Simulation summary

TlMnMoO6 (P312)
functional: r²SCAN+U
shortest Mn–O bond length: 1.90 Å
shortest Mo–O bond length: 1.92 Å
shortest Tl–O bond length: 2.40 Å

orthorhombic SrCaZnSi3 (Fmmm)
functional: r2SCAN
CIE L*: 63
redness (a*): 2
CIELAB b*: -17
CIE 1976 a,b chroma: 17

monoclinic ordered In0.25Ga0.75N (Cm)
functional: r2SCAN
elastic tensor component C44: 88.3 GPa
elastic tensor component C55: 102 GPa
elastic tensor component C66: 81.6 GPa
elastic tensor component C15: 24.7 GPa
elastic tensor component C25: -10.6 GPa
elastic tensor component C35: -7.8 GPa

ScPu2Cl6 (C2/m)
functional: r²SCAN+rVV10
atomic volume: 26.0 Å³/atom

tetragonal Fr2TlFeO4 (I-4)
functional: r²SCAN+U
per-atom electron population of the occupied Tl(6s) states: 0.8
occupied Tl 6s band centre relative to the VBM: -5.35 eV
per-atom electron population of the occupied Tl(6p) states: 0.9
occupied Tl 6p band centre relative to the VBM: -3.15 eV
per-atom electron population of the occupied Fe(3d) states: 5.7
occupied Fe 3d band centre relative to the VBM: -4.72 eV

orthorhombic LaMg5Pd2 (Immm)
functional: r2SCAN
main component Vzz of the EFG tensor at La: 12.2 ×10²¹ V/m²
lanthanum electric field gradient (EFG) asymmetry parameter: 0.04
unsigned quadrupole coupling constant (QCC) of La: 60.9 MHz
highest pure quadrupole resonance frequency of lanthanum: 13.1 MHz
main component Vzz of the EFG tensor at Pd: -3.39 ×10²¹ V/m²
palladium electric field gradient (EFG) asymmetry parameter: 0.21

orthorhombic Sc5Zr5Sb6 (Amm2)
functional: r2SCAN
enthalpy of formation: -0.91 eV per atom

monoclinic Ra2MoF8 (C2/m)
functional: r²SCAN+U
enthalpy of formation: -3.50 eV per atom

SrNiRuGa2 (I-4m2)
functional: r2SCAN
ρλ product along the least favorable axis: 88.1 ×10⁻¹⁶ Ω m²

tetragonal PrCu4Al8 (I4/mmm)
functional: r2SCAN
main component Vzz of the EFG tensor at Cu: -2.15 ×10²¹ V/m²
copper electric field gradient (EFG) asymmetry parameter: 0.68
unsigned quadrupole coupling constant (QCC) of Cu: 11.4 MHz
highest pure quadrupole resonance frequency of copper: 6.14 MHz

monoclinic CeNbN3 (P2_1/m)
functional: r2SCAN
effective mass of electrons along the crystallographic c axis: 4.5 m0
electron mass parallel to the b-axis: 16 m0
effective mass of electrons normal to the (100) plane: 29 m0

monoclinic K3Eu(AsO4)2 (P2_1/m)
functional: r2SCAN
per-atom electron population of the occupied K(3p) states: 6.0
occupied K 3p band centre relative to the VBM: -11.48 eV
per-atom electron population of the occupied Eu(5d) states: 1.2
occupied Eu 5d band centre relative to the VBM: -2.90 eV
per-atom electron population of the occupied Eu(4f) states: 6.2
occupied Eu 4f band centre relative to the VBM: -0.89 eV

tetragonal NbPd3Pt4 (I4/mmm)
functional: r2SCAN
ħω_p (intraband, unscreened): 4.01 eV
smallest principal Drude plasma energy ħω_p: 3.11 eV
plasmonic figure of merit −ε′/ε″ at 633 nm: 0.32
absorptance averaged over the solar spectrum in the opaque limit: 31 %
visible light transmittance of a 10 nm film: 15 %
energy width ΔE of the hyperbolic window: 0.00 eV

triclinic BaAg2SnTeS3 (P1)
functional: r²SCAN+rVV10
hole effective mass mh* at 13° from the (001) normal: 0.30 m0
hole mass 18° off [1−11]: 0.50 m0
hole mass 22° off [10−1]: 0.92 m0

orthorhombic ScZr2FeCu2Al3 (Amm2)
functional: r2SCAN
volume scaling exponent of the magnetic moment: 1.83
bulk modulus: 116 GPa

orthorhombic Ag3GeF6 (Pnnm)
functional: r2SCAN
CIE L*: 41
redness (a*): -5
CIELAB b*: -13
CIE 1976 a,b chroma: 14